Simulation summary

NaMnCl3 (R-3) by r2SCAN+rVV10 -> net magnetic moment 1.0 μB per atom
W2CrSi2C5 (P3m1), on the lattice of W2HfSi2C5 by rSCAN -> density of states within about 0.2 eV of the Fermi level 0.356 states/eV per atom, spin polarisation near the Fermi level -23.51 %, largest spin moment on one atom 2.296 μB
RbAg3Te2 (P-3m1) by PBEsol+D3(BJ)+SOC -> calculated band gap 1.4 eV
Cd8S6SeTe (R3m, rhombohedral), uniaxial strain ε = -2% along [0001] by PBEsol -> volume 26 Å³ per atom